1. ScIr6Ga5 in Immm: r²SCAN resistivity times mean free path along worst axis 31.4 ×10⁻¹⁶ Ω m²